PBEsol gives SbTlSe2 in R-3m a calculated density of 7.301 g cm⁻³, a mean NN distance of 2.956 Å, a cell length a of 4.151 Å, a c of 22.14 Å and a mean distance d$_{avg}$ of the 6 nearest atoms from the Sb site of 2.882 Å.

PBEsol predicts that intermetallic AgCuAl$_{2}$ in P-3m1 has a calculated density of 5.635 g cm⁻³, a mean NN distance of 2.513 Å, a cell length a of 3.805 Å, a c of 5.296 Å and a mean distance d$_{avg}$ of the 8 nearest atoms from the Ag site of 2.668 Å.

PBEsol predicts that MgH2TeO5 in C2/c has a calculated density of 3.654 g cm⁻³, a mean NN distance of 1.552 Å, a cell length a of 7.061 Å, a cell length b of 8.620 Å, a c of 7.719 Å and a lattice angle β of the conventional cell of 115.2 degrees.

rev-vdW-DF2 gives Zn$_{4}$SSe$_{3}$ in Pmm2 a calculated density of 5.307 g cm⁻³, a mean NN distance of 2.513 Å, a cell length a of 3.615 Å, a cell length b of 3.630 Å, a c of 12.65 Å and an average distance from the Zn site to the atoms in its nearest-neighbour shell of 2.588 Å.